According to the study of adsorption in the RPA (on RPBE's orbitals and r²SCAN's structures), the (001) surface of CaWO4 [I41/a] (sites: 1) has a F adsorption energy (RPA) of 1.87 eV.